Calculated properties

- In5Sr in P6/mmm: DFT-r2SCAN intrinsic resistivity at 300 K 42.0 uOhm cm
- Al4GeO8 in C2/m, temperature: 300, mass of: Ge, mass: 47.9: Boltzmann equation in the hybrid HSE06, with Ge's mass set to 47.9 off-diagonal share of the phonon thermal conductivity at room temperature in an HSE06 BTE calculation with the mass of one atomic species changed 1.82 %, HSE06-BTE ratio of four-phonon to total scattering for heat-conducting modes at room temperature, with the mass of one atomic species altered 3.3 %, 50% heat accumulation mean free path Λ_50 at room temperature from the Boltzmann transport equation (HSE06, mass substitution on one element) 47.1 nm, a-axis lattice thermal conductivity at room temperature (BTE, HSE06, atomic mass of one element modified) 17.55 W/(m K), κ_L along b at room temperature (BTE, HSE06, one element's mass modified) 44.12 W/(m K), HSE06 phonon thermal conductivity in the c direction at room temperature from the Boltzmann transport equation with the mass of one atomic species changed 22.12 W/(m K)
- CdCu2S2SiTe2 in Fmm2: DFT-r2SCAN bulk modulus 62 GPa
- C2FeSc2 in C2/m: DFT-r2SCAN density 4.21 g/cm³, energy relative to the most stable decomposition products 34 meV/atom, cohesive energy E_c 6.04 eV per atom, electronic density of states at the Fermi level N(E_F) 0.35 per eV per atom